Compound, Functional, Remark, Result
Ta(HCl)(NH2)Cl2/ε-TaN(10-11) (N-terminated surface), rev-vdW-DF2, "this method missed its lab check; some starts fell apart, so it may be short-lived", "formation energy ΔEf with respect to solid tantalum and gaseous HCl, NH3 and H2 -5.47 eV"
CH3N(CH2)NH2 adsorbed on the W(110) surface, RPBE//rev-vdW-DF2, the same calculation in rev-vdW-DF2 missed its lab check, "energy of formation from CH4(g), NH3(g) and H2(g) 3.13 eV"